Calculated properties

We ran optB88-vdW on TaW₅N₆ [Pm, No. 6] (+1.6% (001) biaxial strain) and found that its N(E) within ~0.4 eV of EF is 0.472 states/eV per atom.
When ordered Hg₀.₅Zn₀.₅Te [P4̄m2, No. 115] (-0.75% [110] uniaxial strain) is calculated with PBE+D4, the minimum optical phonon frequency ω_min at the Γ point (imaginary modes negative) is -102.0 cm^-1.
We ran GGA-PBEsol on Co3Pt2Pd3 [P4mm] and found that its theoretical E_gap is 0.0 eV.
When Nb2CSi [R-3m] is calculated with SevenNet-0 (machine-learned potential), the elastic stiffness c44 is 82.13 GPa, the Poisson's ratio νH in the Hill approximation is 0.358, the isotropic aggregate VP is 6.535 km s⁻¹, the speed of sound (shear waves, polycrystal) is 3.069 km s⁻¹ and the elastic Debye temperature θD is 423.5 K.
We ran MACE-MPA-0+D3(BJ) (machine-learned potential) on ordered Ge₁.₅Si₁.₅N₄ [Pm, No. 6] (+2.25% biaxial strain in (001), no Poisson relaxation) and found that its strain energy is 17.12 meV per atom and its direction-averaged in-plane stress σip (positive for tension) is 10.09 GPa.
We ran GGA-PBEsol on Pd₂MnNiO₄ [C2/m, No. 12] and found that its net magnetization is 0.5 μB per atom.
When TaSi3C3Sn [P3m1] is calculated with GGA-PBEsol, the enthalpy of formation is 0.4 eV atom⁻¹.
We ran GGA-PBEsol on HfZr₃WC₅ [R3m, No. 160] (+3% [112̄0] uniaxial strain) and found that its mean lateral strain ε_lat is -0.650 %.
When ordered Sn₀.₅Si₀.₅O₂ [F4̄3m, No. 216] is calculated with GGA-PBE, the enthalpy of formation is -1.9 eV atom⁻¹.
We ran PET-OMAD-S (machine-learned potential) on HfSn5N8 [F-43m] (remark: without LO-TO splitting) and found that its maximum zone-center phonon frequency (no LO-TO splitting) is 780 cm^-1.
We ran GGA-PBE on In5Al2N7 [R-3m] and found that its CBM effective mass is 0.11 m0.
When GaAlO₃ [R3c, No. 161] is calculated with MACE-MPA-0 (machine-learned potential), the total energy with respect to the R3 structure is -4.99 meV per atom.
When ordered Sn₀.₂Si₀.₈C [Cm, No. 8] (+0.5% [010] uniaxial strain) is calculated with GFN1-xTB (tight binding) (remark: doubtful), the hole eff. mass (directional harmonic avg.) is 0.931 m0.
When Ti3InN4 [Pm-3m] is calculated with GFN1-xTB (tight binding), the GH is 137.6 GPa, the modulus of elasticity (Hill average) is 344.8 GPa, the elastic stiffness c11 is 468.4 GPa, the elastic stiffness c12 is 114.5 GPa and the elastic stiffness c44 is 116.2 GPa.
When Ru₂Co₃AgAl₆ [P3̄m1, No. 164] is calculated with GGA-PBE, the volume is 13 Å^3/atom.
When a two-dimensional (2D) nanosheet of W₂MoTe₆ is calculated with HSE06@PBE, the E_vac − E_CBM is 3.2 eV.
When RuCo₁₁ [Pmm2, No. 25] (-3% (001) biaxial strain) is calculated with GGA-PBE, the net magnetization is 1.4 μB per atom.
When Nd₃Co₁₁B₄ [P6/mmm, No. 191] is calculated with GGA-PBE, the unit-cell parameter a is 5.129 Å and the cell length c is 9.714 Å. When Nd3Co11B4 (P6/mmm) is measured, a = 5.14 Å (Ce3Co11B4 type, 298 K).
We ran GGA-PBEsol on SrPbZr₂O₆ [I4̄2m, No. 121] and found that its density ρ is 6.876 g cm⁻³, its mean nearest-neighbour distance is 2.193 Å, its unit-cell parameter a is 5.758 Å, its cell length c is 8.352 Å and its ⟨d⟩ from the Zr site to its 6 NNs is 2.090 Å.
We ran r²SCAN on Mg2Pt [P6222] and found that its N(E) within ~0.4 eV of EF is 0.331 states/eV per atom.
We ran EAM (force field) on L12 Ag₃Au [Pm3̄m, No. 221] and found that its compression modulus is 113 GPa.
When In₂GaAlN₄ [P3m1, No. 156] (+1.5% (112̄0) biaxial strain) is calculated with PBE+D3, the theoretical smallest valence-to-conduction band gap at the same k-point is 0.357 eV.
When HfSiC₂ [P3m1, No. 156] (applied [11̄00]–[0001] shear of +2.25%) is calculated with GGA-PBE, the minimum optical phonon frequency ω_min at the Γ point (imaginary modes negative) is 23.30 cm^-1.
We ran GGA-PBEsol on TaMn₂ [P6₃/mmc, No. 194] (-3% biaxial strain in (101̄0), no Poisson relaxation) and found that its mean nearest-neighbour distance is 2.412 Å, its minimum first-shell coordination distance d_min of Ta is 2.691 Å and its maximum distance from Ta to its first-shell neighbors is 2.887 Å.
We ran GFN1-xTB (tight binding) on ordered Ge₀.₅Si₀.₅C [P3m1, No. 156] (remark: without LO-TO splitting) and found that its maximum zone-center phonon frequency (no LO-TO splitting) is 714 cm^-1.
When CuBiF4 [R-3m] (at 7.5 GPa) is calculated with WC, the theoretical E_gap is 0.9 eV.
We ran HSE06@PBE on CaHfTa₂O₈ [P2, No. 3] (-0.8% [001] uniaxial strain) and found that its theoretical smallest valence-to-conduction band gap at the same k-point is 5.977 eV.
We ran GGA-PBEsol on Zr₂CN [P4/mmm, No. 123] and found that its enthalpy of formation is -1.5 eV atom⁻¹.
When ordered W₀.₂₅Mo₀.₇₅ [P2/m, No. 10] is calculated with rVV10, the N(E) within ~0.2 eV of EF is 0.572 states/eV per atom and the average vF is 6.911 10⁵ m/s.
We ran SevenNet-0 (machine-learned potential) on CoNi₃Si₈ [Pm3̄m, No. 221] (+0.5% (001) biaxial strain) and found that its strain energy is 0.109 meV per atom and its direction-averaged in-plane stress σip (positive for tension) is 0.268 GPa.
When K2PtC2 [P-3m1] (+3.6% shear strain between [11-20] and [1-100]) is calculated with GGA-PBE, the mean nearest-neighbour distance is 2.118 Å, the minimum first-shell coordination distance d_min of Pt is 1.972 Å and the maximum distance from Pt to its first-shell neighbors is 1.972 Å.
When Sn3Ge3Si2 [P3m1] is calculated with LDA, the compression modulus is 59 GPa.